Within r²SCAN+rVV10, the reaction P-O + HBr → P-Br + H-O of one molecule with one P-O bond in P2O5-SiO2 glass with an atomic ratio Si:P of 8:1 (model composition Si$_{32}$P$_{4}$O$_{74}$) (product state for one 1.6 Å P–O bond chosen for a low-energy transition state, attacked P bonded to 4 O, leaving O bonded to 2 P with a bond angle of 133°) (remark: the glass is a bond-switching model) is found to have a Bader charge on the attacked P atom of 3.30 e, a Bader effective charge of the departing O atom of -1.47 e, a partial charge (Bader) on the molecule's Br of -0.33 e and a net Bader charge on the transferring H of 0.69 e.